First-principles data

We ran r2SCAN on an In atom (bonded to 6 O at 2.12 to 2.38 Å) in amorphous InGaZnO_x (In/Ga/Zn molar ratio 2/1/3) (defect-free, melt-quenched sample 6) (remark: such values missed their lab check, which had only other elements; a learned potential made the glass) and found that its quadrupole coupling C_Q of ¹¹⁵In is 177 MHz and its field-gradient asymmetry η is 0.49. When an O atom (of a hydroxyl; neighbours Zn at 1.98 Å (which has 4 O), In at 2.23 Å (6 O), In at 2.27 Å (6 O); H at 0.969 Å; 0.97 Å from the defect) at an O vacancy holding two H (charge +2; as one H on metal and a hydroxyl; the missing O was bonded to 3 In and 1 Zn; nearest metals In at 2.1 Å, In at 2.1 Å, In at 2.6 Å, Zn at 2.9 Å and In at 3.2 Å) in a-In-Zn-O (cation ratio In:Zn = 2:1) is calculated with r2SCAN (remark: not checked against measurements; a learned potential made the glass; without the cell's charged background, about 0.2 eV higher per unit of positive charge; with the core hole its sign may differ), the initial-state O 1s binding-energy shift (relative to its element's mean in the defect-free film) is 1.18 eV and the initial-state O 1s binding-energy shift (relative to the same atom without the defect) is 1.88 eV.